Calculated properties

At the LDA level, defect chalcopyrite Al$_2$HgTe$_4$ (at 1 GPa) shows a harmonic average of the effective mass of holes over crystal directions of 0.228 m_e. At the GGA-PBEsol level, MgZnSe2 (Cm) (-1.2% uniaxial strain along [001]) shows a harmonic average of the effective mass of holes over crystal directions of 0.396 m_e, an energy difference ΔE with respect to the unstrained lattice of 0.612 meV atom⁻¹ and a σ (uniaxial, tension positive) of -0.650 GPa. According to GLLB-SC, SnTe (P63/mmc) has a harmonic average of the effective mass of holes over crystal directions of 0.116 m_e. In the lab, SnTe (distorted NaCl) shows a hole mass of 0.07 m_e. At the r²SCAN level, stishovite (silicon(IV) oxide) (P4$_2$/mnm) shows a harmonic average of the effective mass of holes over crystal directions of 1.237 m_e. According to GGA-PBE, InP3O9 (Cc) (+1.6% biaxial strain in the (001) plane, other dimensions held) (remark: doubtful) has a harmonic average of the effective mass of holes over crystal directions of 7.071 m_e. According to mBJ, AlGa$_2$P$_3$ (I$\bar{4}$m2) (biaxially strained by +1% in the (001) plane) has a harmonic average of the effective mass of holes over crystal directions of 0.367 m_e. At the GGA-PBEsol level, AlGa$_2$N$_3$ (Imm2) (uniaxially strained by +1% along [010]) shows a harmonic average of the effective mass of holes over crystal directions of 0.525 m_e, an energy difference ΔE with respect to the unstrained lattice of 0.957 meV atom⁻¹ and a σ (uniaxial, tension positive) of 2.802 GPa. According to revPBE+D3(BJ), ordered Ge$_{0.25}$Si$_{0.75}$O$_2$ (C2/m) (+1% biaxial strain in (100), no Poisson relaxation) has a harmonic average of the effective mass of holes over crystal directions of 1.269 m_e. At the LAK level, O$_6$Pb$_3$S (Cmcm) (remark: doubtful) shows a harmonic average of the effective mass of holes over crystal directions of 4.415 m_e. According to PBEsol+D3(BJ), Mg$_2$SiO$_4$ (dimagnesium silicate) (Fd$\bar{3}$m) (uniaxially strained by -2.4% along [110]) has a harmonic average of the effective mass of holes over crystal directions of 1.874 m_e, an energy difference ΔE with respect to the unstrained lattice of 5.495 meV atom⁻¹ and a σ (uniaxial, tension positive) of -7.759 GPa. At the BLYP level, N$_8$Si$_3$Zr$_3$ (R3) (in the unit cell of Zr$_3$Ge$_3$N$_8$) (remark: doubtful) shows a harmonic average of the effective mass of holes over crystal directions of 2.394 m_e. According to LDA, cubic perovskite calcium hafnium oxide (Pm$\bar{3}$m) (remark: doubtful) has a harmonic average of the effective mass of holes over crystal directions of 1.210 m_e. At the GGA-PBEsol level, Cu$_8$O$_3$S (P$\bar{4}$2m) (uniaxial ε_[110] = +2%, ε$_⊥$ = 0) shows a harmonic average of the effective mass of holes over crystal directions of 0.369 m_e and a σ (uniaxial, tension positive) of 2.185 GPa. According to PW91, a 2D slab of ZrSe$_2$ (zirconium(IV) selenide) has a harmonic average of the effective mass of holes over crystal directions of 0.178 m_e. At the GGA-PBEsol level, Al1 Bi2 O6 Sc1 (P-6m2) shows a harmonic average of the effective mass of holes over crystal directions of 1.420 m_e. At the LDA level, KO$_6$SV (P2$_1$2$_1$2$_1$) (remark: doubtful: the cell may not be fully relaxed) shows a harmonic average of the effective mass of holes over crystal directions of 8.813 m_e. According to r2SCAN+rVV10, Au$_4$BrN (P$\bar{4}$3m) has a harmonic average of the effective mass of holes over crystal directions of 0.419 m_e, an isotropic shear modulus μ (Hill approximation) of 3.11 GPa, a Young's modulus E in the Hill approximation of 9.22 GPa, an elastic stiffness constant C$_{11}$ of 78.77 GPa and an elastic stiffness constant C$_{12}$ of 74.75 GPa. At the LDA level, Sc2Ge2Te5 (P-3m1) (-2% biaxial strain in the (0001) plane) (remark: doubtful: the gap is so narrow that the bands may be inverted) shows a harmonic average of the effective mass of holes over crystal directions of 0.534 m_e. According to LDA, LiCuH2 (R-3m) (started as C2/m) has a harmonic average of the effective mass of holes over crystal directions of 0.168 m_e. At the LAK level, O$_6$Pb$_2$SnZr (Cm) shows a harmonic average of the effective mass of holes over crystal directions of 0.707 m_e. At the WC level, Mg2GeZnO4 (R3m) shows a harmonic average of the effective mass of holes over crystal directions of 2.362 m_e. According to GGA-PBEsol, NbO$_6$SbTi (P$\bar{1}$) (biaxially strained by -1% in the (001) plane) has a harmonic average of the effective mass of holes over crystal directions of 0.971 m_e, an energy difference ΔE with respect to the unstrained lattice of 1.922 meV atom⁻¹ and a mean biaxial stress (tension positive) of -2.321 GPa. At the PBE+D3 level, thortveitite-type indium pyrosilicate (uniaxially strained by +2.4% along [100]) (remark: doubtful) shows a harmonic average of the effective mass of holes over crystal directions of 2.498 m_e. At the GGA-PBE level, Rb5PI2 (P4/mmm) shows a harmonic average of the effective mass of holes over crystal directions of 1.968 m_e.